Mn-Rh-Pt-Ni compound MnRhPtNi [Pmmm] / LDA / electronic DOS in a window of about ±0.2 eV centered on the Fermi energy 1.165 states/eV per atom / avg. Fermi velocity v_F 2.784 10⁵ m/s / near-E_F spin polarization 38.71 % / largest local magnetic moment (spin contribution) 3.068 μ_B
Mn-Pd-Ga compound MnPd2Ga [I4/mmm] / LDA / average volume per atom 13.6 A^3/atom
lead hafnium titanium oxide Pb2HfTiO6 [P4/mmm], 33% unlike-species pairs, P4/mmm ordering / TPSS (remark: doubtful: it includes the strain energy of another functional's geometry) / energy relative to the Fm-3m ordering 13.03 meV/atom
Fe-Ni compound Fe2Ni [P-3m1], biaxially strained by -3% in the (11-20) plane / EAM (force field) / average volume per atom 10.5 A^3/atom
Sr-Sc-Pt-Ga compound SrScPt2Ga2 [P-3m1] / SevenNet-l3i5 (machine-learned potential) / C44 15.02 GPa / Poisson's ratio (Hill) 0.416 / aggregate compressional wave velocity V_P 3.442 km s⁻¹ / transverse acoustic velocity v_T in polycrystalline form 1.307 km s⁻¹ / elastic Debye temperature θ_D 159.5 K
Zr-Ta-Al compound ZrTa2Al4 [I4/mmm] / SevenNet-0 (machine-learned potential) / average volume per atom 18.1 A^3/atom
calcium sodium iodide CaNa2I4 [C2/m] / r2SCAN / average volume per atom 38.2 A^3/atom
hafnium ruthenium iodide HfRuI6 [P-31m] / r2SCAN+rVV10 / average volume per atom 35.8 A^3/atom
L12 HfPt3 [Pm-3m] / rVV10+U+SOC / electronic DOS in a window of about ±0.2 eV centered on the Fermi energy 0.068 states/eV per atom
iron manganese oxide FeMnO3 [P21/m], under an applied pressure of 12 GPa / r2SCAN / largest local magnetic moment (spin contribution) 3.743 μ_B
niobium sulfide Nb2S5 [Pnma] / PBEsol / photon energy at which the absorption coefficient reaches 10 μm⁻¹ 1.439 eV / optical reflectance for 589 nm light 43.11 % / optical constant n at 589 nm 3.526 / optical constant k at λ = 589 nm 2.075 / optical constant n at 193 nm 1.377 / optical constant k at λ = 193 nm 1.689
hafnium zirconium chromium nitride Hf2Zr2CrN5 [Immm], magnetic moments reversed on every other (001) plane / HISS (remark: doubtful: it includes the strain energy of another functional's geometry) / energy difference ΔE relative to the ferromagnetically initialised solution 14.13 meV per Cr atom
Mn2CuIn [F-43m] / PBEsol+DMFT / largest long-lived d-shell local moment in the paramagnetic state 3.391 μ_B / largest instantaneous d-shell magnetic moment 3.570 μ_B
K7Ag5Sb4O16 [P2] / SevenNet-0 (machine-learned potential) / average volume per atom 16.3 A^3/atom
NbIr2Al5 [I4/mmm] / MACE-MPA-0 (machine-learned potential) / B_0 151 GPa
Ta-Mo-Co-Cu compound TaMoCo5Cu [P4/mmm] / LDA / magnetization M 0.00 μB/atom